formula & symmetry & case & functional & result \\
\hline
I-gold(I) bromide & - & Au-197 Mossbauer data & r2SCAN+rVV10 & electric quadrupole splitting at the gold nucleus -3.44 mm/s; EFG tensor eigenvalue V_zz for Au -32.4 ×10²¹ V/m²; Au-site field-gradient asymmetry parameter 0.04 \\
Ni2IrTe4 & C2/m & 193Ir Mössbauer spectrum & r²SCAN & electric quadrupole splitting at the iridium nucleus -0.70 mm/s; EFG tensor eigenvalue V_zz for Ir -4.51 ×10²¹ V/m²; Ir-site field-gradient asymmetry parameter 0.25 \\
AmAuRaSe3 & Cmcm, no. 63 & Au-197 Mossbauer data & r2SCAN+rVV10 & electric quadrupole splitting at the gold nucleus -0.96 mm/s; EFG tensor eigenvalue V_zz for Au -8.51 ×10²¹ V/m²; Au-site field-gradient asymmetry parameter 0.62 \\
InIrMg & Pmmm, no. 47 & Ir-193 Mossbauer data & r²SCAN & electric quadrupole splitting at the iridium nucleus -3.05 mm/s; EFG tensor eigenvalue V_zz for Ir -18.2 ×10²¹ V/m²; Ir-site field-gradient asymmetry parameter 0.75 \\
Ga9Au2Y3 & Immm, no. 71 & Au-197 Mossbauer data & r²SCAN & electric quadrupole splitting at the gold nucleus -0.36 mm/s; EFG tensor eigenvalue V_zz for Au -3.36 ×10²¹ V/m²; Au-site field-gradient asymmetry parameter 0.33 \\
ZnIrTi4 & C2/m, no. 12 & Ir-193 Mossbauer data & r²SCAN & electric quadrupole splitting at the iridium nucleus -1.66 mm/s; EFG tensor eigenvalue V_zz for Ir -10.7 ×10²¹ V/m²; Ir-site field-gradient asymmetry parameter 0.00 \\
AuYTe2 & Cc, no. 9 & Au-197 Mossbauer data & r2SCAN+rVV10 & electric quadrupole splitting at the gold nucleus 4.31 mm/s; EFG tensor eigenvalue V_zz for Au 39.9 ×10²¹ V/m²; Au-site field-gradient asymmetry parameter 0.34 \\
AuPd6Co & P4/mmm, no. 123 & Au-197 Mossbauer data & r²SCAN & electric quadrupole splitting at the gold nucleus 0.13 mm/s; EFG tensor eigenvalue V_zz for Au 1.26 ×10²¹ V/m²; Au-site field-gradient asymmetry parameter 0.00 \\
Nb2Au & I4/mmm & 197Au Mössbauer spectrum & r²SCAN & electric quadrupole splitting at the gold nucleus -2.30 mm/s; EFG tensor eigenvalue V_zz for Au -21.7 ×10²¹ V/m²; Au-site field-gradient asymmetry parameter 0.00 \\
LaScIr & Pnma & 193Ir Mössbauer spectrum & r²SCAN & electric quadrupole splitting at the iridium nucleus 6.80 mm/s; EFG tensor eigenvalue V_zz for Ir 44.0 ×10²¹ V/m²; Ir-site field-gradient asymmetry parameter 0.13 \\
Ga6IrNiBa2 & R-3m, no. 166 & Ir-193 Mossbauer data & r²SCAN & electric quadrupole splitting at the iridium nucleus 0.32 mm/s; EFG tensor eigenvalue V_zz for Ir 2.08 ×10²¹ V/m²; Ir-site field-gradient asymmetry parameter 0.00 \\
BaAu4Bi2 & I4/mmm & 197Au Mössbauer spectrum & r2SCAN+rVV10 & electric quadrupole splitting at the gold nucleus -0.92 mm/s; EFG tensor eigenvalue V_zz for Au -8.60 ×10²¹ V/m²; Au-site field-gradient asymmetry parameter 0.15 \\
IrCe7Br12 & R-3, no. 148 & Ir-193 Mossbauer data & r²SCAN & electric quadrupole splitting at the iridium nucleus 4.83 mm/s; EFG tensor eigenvalue V_zz for Ir 31.3 ×10²¹ V/m²; Ir-site field-gradient asymmetry parameter 0.11 \\
Y5Cu4Au & P4/mmm & 197Au Mössbauer spectrum & r²SCAN & electric quadrupole splitting at the gold nucleus -0.82 mm/s; EFG tensor eigenvalue V_zz for Au -7.76 ×10²¹ V/m²; Au-site field-gradient asymmetry parameter 0.00 \\
IrMg4Ca & Pmma, no. 51 & Ir-193 Mossbauer data & r²SCAN & electric quadrupole splitting at the iridium nucleus -1.17 mm/s; EFG tensor eigenvalue V_zz for Ir -7.54 ×10²¹ V/m²; Ir-site field-gradient asymmetry parameter 0.16 \\
CuIrRhBa & R3m, no. 160 & Ir-193 Mossbauer data & r²SCAN & electric quadrupole splitting at the iridium nucleus 2.98 mm/s; EFG tensor eigenvalue V_zz for Ir 19.3 ×10²¹ V/m²; Ir-site field-gradient asymmetry parameter 0.00 \\